Ge9Si7 [Pm] was studied in PBEsol, where its volume equals 21.4 A^3/atom. LaCr2BO6 [R32] was studied in PBE (remark: not the ground state), where its volume equals 10.8 A^3/atom. TaWMoN3 [Amm2] was studied in PBEsol, where its volume equals 10.2 A^3/atom. SnNCl [P3m1] (under uniaxial strain of -2% in the [1-100] direction) was studied in PET-OMAD-S+D3(BJ) (machine-learned potential), where its volume equals 17.3 A^3/atom. Within LDA, Cs2Tl2Br3Cl3 [Fmm2] is found to have a volume of 34.3 A^3/atom. InGaTe2 [P-3m1] was studied in PBE+D3(BJ), where its volume equals 32.6 A^3/atom. Rb2ZnNiCl6 [P-3m1] was studied in r2SCAN, where its volume equals 25.3 A^3/atom. Ba2SrPb3O9 [Cmmm] was studied in MACE-MPA-0 (machine-learned potential), where its volume equals 16.2 A^3/atom. MgZn3O4 [P3m1] (under uniaxial strain of -0.8% in the [1-100] direction) was studied in LDA, where its volume equals 11.4 A^3/atom. SnGeSb2Te5 [Cm] was studied in LDA, where its volume equals 30.8 A^3/atom. InGa [Pm-3m] was studied in revPBE, where its volume equals 24.1 A^3/atom. SnGeS2Se2 [Pm] (under uniaxial strain of +2.4% in the [001] direction) was studied in r2SCAN+D3(BJ), where its volume equals 23.2 A^3/atom. SnCl4 (tin(IV) chloride) [P2/c] ((001) biaxial strain, ε = +2.4%) was studied in r2SCAN+D3(BJ), where its volume equals 27.6 A^3/atom. Pb2ZrTiO6 [P4mm] was studied in MACE-MPA-0 (machine-learned potential), where its volume equals 14.7 A^3/atom. WMoS4 [P-6m2] (external pressure of 6 GPa) was studied in GFN1-xTB (tight binding), where its volume equals 16.0 A^3/atom. Within PBEsol, Ga2AlP3 [Cm] is found to have a volume of 20.2 A^3/atom.